DFT results

According to LDA, a 2D sheet of SnTaS₂Se₂ has a density of states within about 0.2 eV of the Fermi energy of 0.407 states/eV per atom.
At the PBEsol level, a sheet of Ti2Sn2S7Se shows a density of states within about 0.2 eV of the Fermi energy of 0.160 states/eV per atom.